DFT results

Calculations on the Zr₂HfS₆ (112̄0) surface (#164) (7.0 Å thick film) with HSE06 hybrid DFT yield an E_vac − E_VBM of 6.34 eV.
With DFT-LDA, we obtain for WK₂Cl₆ (#225) an E_f of -1.54 eV/atom. Experiment gives it a formation enthalpy of -1359 kJ/mol (298 K, combustion calorimetry).
With MS2, we obtain for an Au atom occupying a Pd lattice site (Au_Pd) in delta-Al₃Pd₂ (#164) (1/12 substitution) an average DOS within approximately ±0.4 eV of the Fermi level of 0.235 states/eV per atom.
With r2SCAN meta-GGA, we obtain for the β-NiAl (110) surface (4.1 Å thick film) (remark: doubtful: it includes the strain energy of another functional's geometry) a surface energy per unit area of 1.84 J m-2.